MnIrBr6 [C2/m] was studied in time-dependent r2SCAN, where its energy of the dominant peak in the electron energy-loss spectrum from time-dependent DFT equals 20.8 eV.